Calculated properties

* CdZn₂STe₂ in C222, no. 21, -1% biaxial strain parallel to (001): DFT (LDA) electronic DOS in a window of about ±0.2 eV centered on the Fermi energy 0.019 states/eV per atom, strain energy per atom 1.265 meV per atom, average in-plane stress (tensile positive) -0.884 GPa
* Zr₃Te₂ in I4/mmm, no. 139, +3% biaxial strain parallel to (001): MS-PBEl electronic DOS in a window of about ±0.2 eV centered on the Fermi energy 0.515 states/eV per atom
* LaRhSiP in P4/nmm, no. 129: DFT-HSE06 electronic DOS in a window of about ±0.2 eV centered on the Fermi energy 0.315 states/eV per atom, G_VRH 62.36 GPa, VRH Young's modulus 157.1 GPa, elastic stiffness c11 209.3 GPa, elastic stiffness c12 96.71 GPa, elastic stiffness c13 51.14 GPa
* PdNi2In in I-4m2: AM05 electronic DOS in a window of about ±0.2 eV centered on the Fermi energy 1.251 states/eV per atom, ⟨v_F⟩ 2.125 10⁵ m/s
* In₄GaAs₃Bi₂ in Imm2, no. 44: DFT (LDA) electronic DOS in a window of about ±0.2 eV centered on the Fermi energy 0.494 states/eV per atom
* Ni₅Si in P6̄2m, no. 189: AM05 electronic DOS in a window of about ±0.2 eV centered on the Fermi energy 1.239 states/eV per atom
* Zr2Ir2Al3Ga in Cm, +3% biaxial strain in the (010) plane: DFT-PBEsol electronic DOS in a window of about ±0.2 eV centered on the Fermi energy 0.438 states/eV per atom, strain energy per atom 16.25 meV per atom, average in-plane stress (tensile positive) 4.830 GPa
* Cu2HgSiSeTe3 in Cm: DFT-PBEsol electronic DOS in a window of about ±0.2 eV centered on the Fermi energy 0.031 states/eV per atom
* Hf₅Sb₄ in I4/m, no. 87: DFT-r2SCAN electronic DOS in a window of about ±0.2 eV centered on the Fermi energy 0.846 states/eV per atom
* MgCo₂ in Fd3̄m, no. 227, parallel spin alignment: WC electronic DOS in a window of about ±0.2 eV centered on the Fermi energy 1.185 states/eV per atom, spin polarization around the Fermi energy -66.15 %, maximum site-projected spin moment 1.476 μB
* BaSrCd₂ in R3m, no. 160: r2SCAN+SOC electronic DOS in a window of about ±0.2 eV centered on the Fermi energy 0.829 states/eV per atom, ⟨v_F⟩ 3.483 10⁵ m/s
* VNi₂Al in P4/mmm, no. 123, +2% biaxial strain parallel to (001), zero out-of-plane strain: HISS electronic DOS in a window of about ±0.2 eV centered on the Fermi energy 0.502 states/eV per atom, ⟨v_F⟩ 4.204 10⁵ m/s, strain energy per atom 12.64 meV per atom, average in-plane stress (tensile positive) 8.283 GPa
* Pt5Ni4Co in P4/mmm: optB88-vdW electronic DOS in a window of about ±0.2 eV centered on the Fermi energy 1.420 states/eV per atom, spin polarization around the Fermi energy -44.44 %, maximum site-projected spin moment 1.804 μB
* L11 PtCu: DFT-PBEsol electronic DOS in a window of about ±0.2 eV centered on the Fermi energy 0.429 states/eV per atom, ⟨v_F⟩ 7.370 10⁵ m/s
* TaNbIr₆ in P6̄m2, no. 187, +3% biaxial strain parallel to (0001): DFT-r2SCAN electronic DOS in a window of about ±0.2 eV centered on the Fermi energy 0.384 states/eV per atom, strain energy per atom 53.80 meV per atom, average in-plane stress (tensile positive) 17.91 GPa
* La₂Au₃Al₄Ge in P4̄m2, no. 115, -2% strain applied along the [100] axis: vdW-DF-cx electronic DOS in a window of about ±0.2 eV centered on the Fermi energy 0.385 states/eV per atom
* CaAgPb₂ in P4/nmm, no. 129: DFT-PBEsol (remark: doubtful) electronic DOS in a window of about ±0.2 eV centered on the Fermi energy 0.545 states/eV per atom
* CuInSb in I4mm, no. 107: sX-LDA electronic DOS in a window of about ±0.2 eV centered on the Fermi energy 0.315 states/eV per atom, ⟨v_F⟩ 12.10 10⁵ m/s
* La4PSbAs2 in Cmmm: TM electronic DOS in a window of about ±0.2 eV centered on the Fermi energy 0.105 states/eV per atom
* Zr₂PtPdGa₂ in P6̄m2, no. 187: HSEsol electronic DOS in a window of about ±0.2 eV centered on the Fermi energy 0.463 states/eV per atom
* CaCu in Pm3̄m, no. 221, cell parameters taken from CaZn: mBEEF electronic DOS in a window of about ±0.2 eV centered on the Fermi energy 0.822 states/eV per atom, ⟨v_F⟩ 5.835 10⁵ m/s
* Mn₂Mo₂Cr₃Ru in Pmmm, no. 47, at 6 GPa: BEEF-vdW (remark: doubtful) electronic DOS in a window of about ±0.2 eV centered on the Fermi energy 1.028 states/eV per atom, spin polarization around the Fermi energy 47.03 %, maximum site-projected spin moment 2.815 μB
* Sn5SiC4 in Cm, at 16 GPa: OFR2 electronic DOS in a window of about ±0.2 eV centered on the Fermi energy 0.306 states/eV per atom
* scandium monotelluride in P6₃/mmc, no. 194, +2% biaxial strain parallel to (0001): DFT-PBEsol electronic DOS in a window of about ±0.2 eV centered on the Fermi energy 0.558 states/eV per atom, strain energy per atom 4.668 meV per atom, average in-plane stress (tensile positive) 1.584 GPa